First-principles data

crystal & symmetry & theory & result \\
\hline
distorted infinite-layer FeCaO2 & - & r2SCAN linear response & magnon bandwidth by linear response 94 meV; Curie-Weiss temperature by linear response -578 K; magnon speed by linear response 36.3 km/s; mean-field Néel temperature by linear response 677 K \\
K2CuPtO4 & Cmmm & r2SCAN linear response & magnon bandwidth by linear response 344 meV; Curie-Weiss temperature by linear response -267 K; magnon speed by linear response 151.9 km/s; mean-field Néel temperature by linear response 399 K \\
Ni3Se2S & Cmcm & r2SCAN linear response & magnon bandwidth by linear response 321 meV; Curie-Weiss temperature by linear response -546 K; magnon speed by linear response 108.6 km/s \\
cobalt(III) fluoride & P4/mbm & r2SCAN linear response & magnon bandwidth by linear response 107 meV; Curie-Weiss temperature by linear response -607 K; magnon speed by linear response 35.8 km/s \\
RbCoO2 & I-42d & r2SCAN linear response & magnon bandwidth by linear response 193 meV; Curie-Weiss temperature by linear response -1171 K; magnon speed by linear response 58.7 km/s \\
orthoferrite SmFeO3 & Pnma & r2SCAN linear response & magnon bandwidth by linear response 98 meV; Curie-Weiss temperature by linear response -790 K; magnon speed by linear response 34.0 km/s \\
MoBrCl2 & Cmcm & r2SCAN linear response & magnon bandwidth by linear response 134 meV; magnon speed by linear response 64.3 km/s \\
Fe2Ca3O5Br2 & Cmmm & r2SCAN linear response & magnon bandwidth by linear response 144 meV; Curie-Weiss temperature by linear response -1275 K; magnon speed by linear response 52.2 km/s \\
Fe2SmBaO5 & P4/mmm & r2SCAN linear response & magnon bandwidth by linear response 145 meV; Curie-Weiss temperature by linear response -175 K; magnon speed by linear response 26.9 km/s \\
KCoS2 & I-42d & r2SCAN linear response & magnon bandwidth by linear response 126 meV; Curie-Weiss temperature by linear response -796 K; magnon speed by linear response 56.7 km/s; mean-field Néel temperature by linear response 463 K \\
K2Ca2CuO8C2 & Ccce & r2SCAN linear response & magnon bandwidth by linear response 553 meV; Curie-Weiss temperature by linear response -327 K; magnon speed by linear response 164.8 km/s \\
CoBaON & P31 & r2SCAN linear response & magnon bandwidth by linear response 413 meV; Curie-Weiss temperature by linear response -1770 K; magnon speed by linear response 145.0 km/s \\
NiCN2 & Pnnm & r2SCAN linear response & magnon bandwidth by linear response 75 meV; Curie-Weiss temperature by linear response -230 K; magnon speed by linear response 38.1 km/s \\
Ni2SrF6 & Fm-3m & r2SCAN linear response & magnon bandwidth by linear response 127 meV; Curie-Weiss temperature by linear response -465 K; magnon speed by linear response 43.9 km/s \\
RhVAs & Pnma & r2SCAN linear response & magnon bandwidth by linear response 234 meV; Curie-Weiss temperature by linear response -888 K; magnon speed by linear response 76.8 km/s \\
Pd3Ni2Rb5F15 & P4/mmm & r2SCAN linear response & magnon bandwidth by linear response 383 meV; Curie-Weiss temperature by linear response -687 K; magnon speed by linear response 75.0 km/s; mean-field Néel temperature by linear response 1030 K \\